Calculated properties

Task: estimate the HSE03 result for Mg4S3SnTe2 in Cm.
Answer: median optical excitation energy 4.591 eV

Q: What does HSE06+D3 give for Bi4SeTe5 in P2/m?
A: The median optical excitation energy is 2.646 eV.

Q: What does r2SCAN+D3(BJ) give for Sb2SSe2 in C2/m?
A: The median optical excitation energy is 2.455 eV.

Task: estimate the LAK result for I at the Cl position (I(Cl)) (site 1 of 2) in BrCl5Cs2Ni in I4mm (20% I doping).
Answer: median optical excitation energy 3.167 eV

Task: estimate the HSE06+BSE result for Ag3Sc2AlO6 (silver scandium aluminum oxide) in C2/m.
Answer: median optical excitation energy 5.453 eV

Q: What does r2SCAN0 give for Ag2CaS4Si in I222?
A: The median optical excitation energy is 7.870 eV.

Q: What does r2SCAN give for O6Se2Ti in P2_1/c?
A: The median optical excitation energy is 6.651 eV.

Q: What does HSE06 give for Cu2Ga2STe3 in C2?
A: The median optical excitation energy is 4.699 eV.

Q: What does HSE06 give for PbCaZnS3 in Cmcm?
A: The median optical excitation energy is 5.649 eV.

Task: estimate the r2SCAN result for double perovskite LaMgNaO6Te.
Answer: median optical excitation energy 9.915 eV

Q: What does HSE06 give for SSeTe2Zn4 in Pm?
A: The median optical excitation energy is 5.996 eV.

Task: estimate the PBEsol result for HMg2N in Fd-3m.
Answer: median optical excitation energy 5.142 eV